compound, space group, system, theory, electron work function [eV]
(110) Pd2AuBi surface, #225, 7.0 Å thick, GGA-PBEsol, 4.7